At the r²SCAN level, W_{Zr} (15-fold site) in Pd2Zn7Zr3 [C2/m, monoclinic] (1 in 9) shows a substitutional energy of 1.2 eV.

According to GGA-PBEsol, Ir_{Al} in aluminium diboride (AlB2) [P6/mmm, hexagonal] (1 in 24) (remark: doubtful) has a substitutional energy of 0.9 eV.

At the mBEEF level, Pb substituting for Mg (14-fold site) in Mg3La4Ge [P4/mmm] (1 in 12) (remark: doubtful: it includes the strain energy of another functional's geometry) shows a substitutional energy of -1.4 eV.

At the r²SCAN level, Pd substituting for Co in Heusler HfCo2Sn [Fm-3m] (1 in 16) shows a substitutional energy of -0.4 eV.

According to r2SCAN+D3(BJ)-ATM, Be_{Mg} in As2Mg [I4122, tetragonal] (1 in 16) has a substitutional energy of 1.3 eV.

According to SCAN+rVV10, Cl_{O} in antiperovskite Ca3OSn [Pm-3m, cubic] (1 in 7) (remark: doubtful: it includes the strain energy of another functional's geometry) has a substitutional energy of 4.1 eV.

At the GGA-PBEsol level, a K dopant on a Rb site in F6HoNaRb2 [#225] (on 1 of 6 sublattice sites) (remark: doubtful: the run may have ended in a false, metastable or unconverged electronic or spin state) shows a substitutional energy of 0.4 eV.

At the HSE level, O_{N} in LaNRh2Si2 [I4/mmm, tetragonal] (1 in 5) (remark: doubtful: it includes the strain energy of another functional's geometry) shows a substitutional energy of -2.0 eV.

According to GGA-PBEsol, Ca substituting for Nb in A15 Nb3Si [Pm-3n] (1 in 24) has a substitutional energy of 2.4 eV.

At the OFR2 level, Hg substituting for Ga (10-fold site) in La3Ga3Al8 [Immm] (1 in 9) (remark: doubtful: it includes the strain energy of another functional's geometry) shows a substitutional energy of 0.1 eV.

At the PET-OMat-S (machine-learned potential) level, Si substituting for Sb in Pt5SnSb [P4/mmm] (1 in 4) shows a substitutional energy of -0.9 eV.

At the HSE level, Ca substituting for K (12-fold site) in K3Zn2F7 [I4/mmm] (1 in 6) (remark: doubtful: it includes the strain energy of another functional's geometry) shows a substitutional energy of 0.6 eV.

At the optB88-vdW level, Ni substituting for Mn in MnB [Cmcm] (1 in 12) (remark: doubtful: it includes the strain energy of another functional's geometry) shows a substitutional energy of 0.7 eV.

According to HSE, W substituting for Ge in GeAs2Te4 [R-3m] (1 in 4) (remark: doubtful: it includes the strain energy of another functional's geometry) has a substitutional energy of 1.7 eV.

At the SevenNet-0+D3(BJ) (machine-learned potential) level, N_{O} (4-fold site) in silver potassium carbonate (KAgCO3) [Ibca, orthorhombic] (1 in 12) shows a substitutional energy of 3.6 eV.

According to PET-OMat-S+D3(BJ) (machine-learned potential), Sb_{Y} in 2H delafossite CuO2Y (1 in 8) has a substitutional energy of 6.5 eV.